First-principles data

MgSnP$_2$ (space group I-42d) / r2SCAN's harmonic phonons / band-gap ZPR (fixed lattice, r2SCAN phonons) -78 meV / band gap renormalization at 300 K (fixed lattice, r2SCAN phonons) -181 meV
Sc$_2$In$_4$O$_9$ (space group P-3c1) / r2SCAN's harmonic phonons / band-gap ZPR (fixed lattice, r2SCAN phonons) -345 meV / band gap renormalization at 300 K (fixed lattice, r2SCAN phonons) -422 meV
wolframite-type ScNbO$_4$ / r2SCAN's harmonic phonons / band-gap ZPR (fixed lattice, r2SCAN phonons) -584 meV / band gap renormalization at 300 K (fixed lattice, r2SCAN phonons) -673 meV
MgHfO3 (space group R3c) / r2SCAN's harmonic phonons / band-gap ZPR (fixed lattice, r2SCAN phonons) -632 meV / band gap renormalization at 300 K (fixed lattice, r2SCAN phonons) -785 meV
ZnInAlS$_4$ (space group I-4) / r2SCAN's harmonic phonons / band-gap ZPR (fixed lattice, r2SCAN phonons) -162 meV / band gap renormalization at 300 K (fixed lattice, r2SCAN phonons) -330 meV